First-principles data

We ran HSE12s on substitutional tin on the aluminum site in Nb4AlC3 MAX phase (25% Sn) and found that its DOS near EF (about ±0.4 eV) is 0.279 states/eV per atom. We ran PBEsol on substitutional nickel on the silver site (5-fold site) in Ag3 Pd1 Sb4 Sr2 in #115 (16.7% Ni) and found that its DOS near EF (about ±0.4 eV) is 0.368 states/eV per atom. We ran r2SCAN+SOC on Ge1 Rh1 Si2 Sr1 in #107 and found that its DOS near EF (about ±0.4 eV) is 0.363 states/eV per atom. When Al substituting for Co in CoSn2 in I4/mcm (1 in 8) is calculated with LDA, the DOS near EF (about ±0.4 eV) is 0.564 states/eV per atom.